Computed values

Task: estimate the DFT-PBEsol result for Co2NiAl3 (P4/mmm) (same cell size and shape as Co2PtAl3).
Answer: lowest Γ-point phonon frequency excluding acoustic modes (imaginary reported as negative) 127.4 cm⁻¹

Q: What does DFT (LDA) give for Zn3S2Te (I-4m2) (+3.6% biaxial strain parallel to (001))?
A: The energy relative to the unstrained structure is 14.09 meV atom⁻¹ and the ⟨σ∥⟩ (tension positive) is 2.932 GPa.

Task: estimate the LDA+SOC result for Na4ZnAs2 (R-3m).
Answer: theoretical direct gap Eg,dir 0.502 eV

Q: What does DFT-PBEsol give for LaRhP (I41md) ([110] axis strained uniaxially by -0.8%)?
A: The electronic density of states near the Fermi level (within about 0.2 eV) is 0.547 states/eV per atom, the energy relative to the unstrained structure is 0.436 meV atom⁻¹ and the σ_uniaxial (tensile > 0) is -0.956 GPa.